Simulation summary

| Formula | Method | Remark | Result |
|---|---|---|---|
| Ga0.3125In0.6875As/InAs, (001) orientation, at the in-plane lattice constant of Ga0.3125In0.6875As | HSE06 with spin–orbit coupling | - | Ec(InAs) - Ec(In0.6875Ga0.3125As) -0.0502 eV; Ev(In0.6875Ga0.3125As) - Ev(InAs) -0.0894 eV; computed Eg(In0.6875Ga0.3125As) 0.457 eV; computed Eg(InAs) 0.318 eV |
| R-3m RbLaO2(0001) on I-42d AgAlTe2(103) | r2SCAN+rVV10 with HSE06 band edges | - | Ev(RbLaO2) - Ev(AgAlTe2) 0.674 eV; Ec(RbLaO2) - Ec(AgAlTe2) 3.46 eV |
| P21/c As2Se3(010) on F-43m InAs(110) | r2SCAN+rVV10 with HSE06 band edges | - | Ev(As2Se3) - Ev(InAs) -0.757 eV; Ec(As2Se3) - Ec(InAs) 0.917 eV |
| HfW2(100)/CaI2(0001) stack | r2SCAN+rVV10 with HSE06 band edges | this method failed a lab check: a barrier's change between two metals on one substrate | n-type barrier height 0.740 eV; p-type barrier height 3.54 eV |
| Pt2Si(101) grown on BaF2(110), fit 2 | r2SCAN+rVV10 | this method failed a lab check: work of separation | ideal work of separation 0.456 J m-2 |
| CaHBr(001) on top of GdGaO3(001) | r2SCAN+rVV10 with HSE06 band edges | 4f levels left out | Ev(CaHBr) - Ev(GdGaO3) -0.398 eV; Ec(CaHBr) - Ec(GdGaO3) -1.07 eV |
| Mo(110) on a X1 oxyorthosilicate-type La2SiO5(−101) substrate | r2SCAN+rVV10 | - | separation between the metal and substrate slabs 1.71 Å |
| ScNiBi(110) grown on Si(110) | r2SCAN+rVV10 | - | ideal work of separation 2.16 J m-2; minimum distance across the interface d_min 2.26 Å; dipole-induced potential shift at the interface -1.08 eV |
| I4/mcm SrS2(112) on P41212 SiO2(100) | r2SCAN+rVV10 with HSE06 band edges | - | Ev(SrS2) - Ev(SiO2) 4.75 eV; Ec(SrS2) - Ec(SiO2) -0.435 eV |
| bilayer Re3Se4Cl | r2SCAN+rVV10 | - | W_sep 0.350 J m-2; tangential stiffness 19.8 GPa/nm; interlayer gap between outermost atomic planes 0.201 Å |
| ZrGe2(010) grown on InAs(100) | r2SCAN+rVV10 | - | minimum distance across the interface d_min 2.63 Å; dipole-induced potential shift at the interface -1.87 eV |
| InGaP2(100) [zincblende (110)] on top of CaCd2Sb2(0001) | r2SCAN+rVV10 with HSE06 band edges | - | Ev(InGaP2) - Ev(CaCd2Sb2) -0.912 eV; Ec(InGaP2) - Ec(CaCd2Sb2) 0.290 eV |
| hexagonal GaN(11-20) on top of MgTiO3(01-12) | r2SCAN+rVV10 with HSE06 band edges | - | Ev(GaN) - Ev(MgTiO3) 1.78 eV; Ec(GaN) - Ec(MgTiO3) -0.287 eV |
| FeS2(100) grown on SmSF(001) | r2SCAN+rVV10 | - | ideal work of separation 1.59 J m-2; minimum distance across the interface d_min 2.44 Å; dipole-induced potential shift at the interface 0.149 eV |
| P63/mmc Hf(0001) on P63mc BeO(0001)A | r2SCAN+rVV10 | this method failed a lab check: work of separation | ideal work of separation 3.11 J m-2 |
| rhombohedral Ga2O3(01-12) grown on Sr3V2O8(0001) | r2SCAN+rVV10 | - | ideal work of separation 1.22 J m-2; minimum distance across the interface d_min 1.94 Å; dipole-induced potential shift at the interface 3.19 eV |